bare wurtzite ZnO(10-10), ordered monolayer of the phosphonic acid C11H25O3P (R-PO(OH)2 → RPO3H* + H*, R = undecyl, H* on a surface anion), 2.39 molecules per nm², 2 per cell by rev-vdW-DF2 (remark: this kind of calculation missed its lab check; such changes were mostly too negative; protons moved, so the layer isn't quite the equation's product) -> ΔΦ (vacuum level shift, no band bending) -0.15 eV
clean Ir(111), ordered monolayer of the carboxylic acid C12H25NO2 (R-COOH → RCOO* + ½ H2, R = 11-aminoundecyl), 5.24 molecules per nm², 1 per cell by rev-vdW-DF2 (remark: this kind of calculation missed its lab check; such changes were mostly too negative) -> work function change upon coating -3.21 eV
clean TiN(100) surface, ordered monolayer of the phosphonic acid C11H23O3P (R-PO(OH)2 → RPO3H* + ½ H2, R = undec-10-enyl), 3.2 molecules per nm², 2 per cell by r²SCAN+rVV10 on rev-vdW-DF2 geometries (remark: this kind of calculation missed its lab check; such changes were mostly too negative) -> work function change upon coating 0.70 eV
clean ZrN(100) surface, ordered monolayer of the phosphonic acid C18H39O3P (R-PO(OH)2 → RPO3H* + ½ H2, R = octadecyl), 4.77 molecules per nm², 1 per cell by rev-vdW-DF2 (remark: this kind of calculation missed its lab check; such changes were mostly too negative) -> work function change upon coating 0.16 eV
clean Ag(111), ordered monolayer of the carboxylic acid C7H6O2 (R-COOH → RCOO* + ½ H2, R = phenyl), 3.47 molecules per nm², 1 per cell by optB88-vdW on rev-vdW-DF2 geometries (remark: this kind of calculation missed its lab check; such changes were mostly too negative; noisy by about 0.05 eV) -> work function change upon coating -0.58 eV
bare tetragonal SrTiO3(001), TiO2-ended, ordered monolayer of the carboxylic acid C9H18O2 (R-COOH → RCOO* + H*, R = octyl, H* on a surface anion), 4.95 molecules per nm², 3 per cell by rev-vdW-DF2 (remark: this kind of calculation missed its lab check; such changes were mostly too negative) -> ΔΦ (vacuum level shift, no band bending) -0.76 eV
clean Re(0001), ordered monolayer of the thiol C4H10S (R-SH → RS* + ½ H2, R = butyl), 5.08 molecules per nm², 1 per cell by rev-vdW-DF2 (remark: this kind of calculation missed its lab check; such changes were mostly too negative) -> work function change upon coating -1.60 eV
clean Pt(111), ordered monolayer of the amine C18H39N (R-NH2 → RNH2*, R = octadecyl), 3.75 molecules per nm², 1 per cell by optB88-vdW on rev-vdW-DF2 geometries (remark: this kind of calculation missed its lab check; such changes were mostly too negative; noisy by about 0.05 eV) -> work function change upon coating -3.15 eV